Calculated properties

| compound | symmetry | case | functional | remark | result |
|---|---|---|---|---|---|
| CaSn(BO3)2 | R-3 | La on Ca's site, in the growth that favours it most | r2SCAN with HSE06 band edges | - | formation energy with Fermi level in mid gap -0.22 eV |
| 4H-SiC | P63mc | Cl on C's site next to P on C's site | r2SCAN | at or just beyond a band edge in HSE06 | transition level above valence band (-1/-2) 2.82 eV |
| CdK₂O₂ | Pbcn | small electron polaron | r2SCAN | no self-trapped carrier was found | trapping energy 0.00 eV |
| Nb₄Sr₃O₁₂ (110) | Im3̄ | outermost layer half a plane of O, subsurface O | r2SCAN | - | work function 3.00 eV |
| tetragonal lutetium pyrogermanate (100) | - | outermost layer O, subsurface O, O and LuGeO | r2SCAN | - | filled surface states above valence top 2.62 eV; tensile surface stress averaged over directions 0.5 N/m |
| Sr6NbO8 | Fm-3m | - | r2SCAN | - | formation energy -2.96 eV/atom |
| K4SnO4 | P-1 | Er on K's site, site 2i at 0.27 0.01 0.94 | HSE06 | further charges may be stable; 4f levels left out | transition level above valence band (+2/+1) 3.39 eV; transition level below conduction band (+2/+1) 0.61 eV; transition level above valence band (+1/0) 3.50 eV; transition level below conduction band (+1/0) 0.51 eV |
| PdMg₄La (100) | Pmma | outermost layer Mg, subsurface LaMgPd | r2SCAN | - | work function 3.40 eV |
| ordered Hf₀.₅Zr₀.₅O₂ | Pc | (Ti_Hf + Sc_Hf) complex, ordered alloy structure | HSE06 | the host may rearrange around Sc_Hf–Ti_Hf(+2); the host may rearrange around Sc_Hf(+1) | binding energy (positive if they attract) (Sc_Hf(+1) + Ti_Hf(+1) → Sc_Hf–Ti_Hf(+2)) 0.02 eV |
| double perovskite NbCoSr₂O₆ (111) | Fm3̄m | outermost layer half a plane of Co, subsurface SrO₃, from the bulk band edges | r2SCAN+U | - | ionization potential 5.18 eV |
| spinel zinc gallate | - | F_O, in the growth regime where the defect forms most readily | r2SCAN with HSE06 band edges | - | formation energy with Fermi level in mid gap -0.90 eV |
| Sr₃TeS₂ | Immm | Li_Sr, site at 0 0 0, multiplicity 2, Wyckoff letter a | r2SCAN+rVV10 with HSE06 band edges | further charges may be stable | transition level above valence band (0/-1) 0.34 eV; transition level below conduction band (0/-1) 2.31 eV |